Q: What does MACE-MPA-0 (machine-learned potential) give for PbHOBr [P63mc]?
A: The elastic constant C44 is 10.75 GPa, the Poisson's ratio (Hill average) is 0.359, the longitudinal speed of sound in a polycrystal is 2.979 km/s, the transverse speed of sound in a polycrystal is 1.398 km/s and the elastic Debye temperature is 169.6 K.

Q: What does GGA-PBEsol give for Ga<sub>3</sub>Fe<sub>4</sub>Ge [P4/mmm]?
A: The volume is 11.6 Å³ per atom.

Q: What does r2SCAN+D3(BJ) give for BiK<sub>2</sub>SbO<sub>4</sub> [C2]?
A: The mean electronic relative permittivity is 3.771 and the long-wavelength refractive index (mean over directions) is 1.942.

Q: What does SevenNet-0 (machine-learned potential) give for CaMgCu2Al2 [P-3m1]?
A: The elastic constant C44 is 21.13 GPa, the Poisson's ratio (Hill average) is 0.321, the longitudinal speed of sound in a polycrystal is 5.155 km/s, the transverse speed of sound in a polycrystal is 2.646 km/s and the elastic Debye temperature is 333.0 K.

Q: What does AM05 give for LuLaMgO<sub>4</sub> [Aem2] (at 2 GPa)?
A: The mean electron effective mass is 1.23 electron masses.

Q: What does LAK give for Al<sub>2</sub>MoTi<sub>3</sub> [P4/mmm] (at 8 GPa)?
A: The density of states within about 0.2 eV of the Fermi level is 0.596 states/eV per atom.

Q: What does HSE06 give for W<sub>3</sub>ReO<sub>12</sub> [Im-3m] (remark: doubtful: it includes the strain energy of another functional's geometry)?
A: The formation energy is -1.92 eV per atom.

Q: What does BEEF-vdW give for OsAc<sub>2</sub>KSe<sub>6</sub> [Fm-3m] (remark: doubtful: the run may have ended in a false, metastable or unconverged electronic or spin state)?
A: The density of states within about 0.2 eV of the Fermi level is 1.111 states/eV per atom and the largest spin moment on one atom is 0.000 μB.

Q: What does r²SCAN give for ordered ScTa<sub>0.5</sub>Nb<sub>0.5</sub>O<sub>4</sub> [P2]?
A: The computed smallest direct gap is 4.155 eV.

Q: What does r2SCAN-L give for YS<sub>2</sub> [P2<sub>1</sub>/c]?
A: The formation energy is -1.95 eV per atom.

Q: What does TPSSh give for 2H-BaNiO3 [P63/mmc] (+2% biaxial strain in the (11-20) plane)?
A: The computed smallest direct gap is 2.619 eV.

Q: What does HSE06+D3(BJ) give for PtZrTiS<sub>6</sub> [P3m1] (at 1 GPa)?
A: The computed band gap is 0.75 eV.